Computed values

[hybrid DFT (HSE06)] La-doped HfO2/SiO2 bilayer on the Si(001) substrate, Si atom (bonded to 3 Si at 2.31 to 2.43 Å; 0.0 Å from the defect's centre; 0.9 Å into the Si from the Si/SiO2 interface at the channel's lower face) at a Si dangling bond (backed by three Si) (charge +1; 0.9 Å into the Si from the Si/SiO2 interface at the channel's lower face) in a stack (remark: one small model of the interface): ground-state IAO charge of Si = 0.22 e
[hybrid DFT (HSE06)] model 2 of the SiO2/Si(001) interface, Si atom (bonded to 4 Si at 2.33 to 2.36 Å; 2.6 Å from the defect's centre; 6.5 Å into the Si from the interface) at interstitial H (charge -1; 9.1 Å into the Si from the interface) in a stack (remark: one small model of the interface): ground-state IAO charge of Si = -0.01 e
[hybrid DFT (HSE06)] film of SiO2 on (001) Si0.75Ge0.25 fully strained to Si, Si atom (bonded to 2 O at 1.64 to 1.65 Å and 2 Si at 2.31 to 2.33 Å; 0.9 Å into the Si0.75Ge0.25 from the interface) in a stack (remark: one small model of the interface; the alloy is an ordered stand-in): ground-state IAO charge of Si = 1.03 e
[hybrid DFT (HSE06)] 4H-SiC(11-20) with an overlayer of SiO2, Si atom (bonded to 4 O at 1.58 to 1.66 Å; 1.7 Å into the amorphous SiO2 from the interface) in a stack (remark: one small model of the interface): ground-state IAO charge of Si = 1.80 e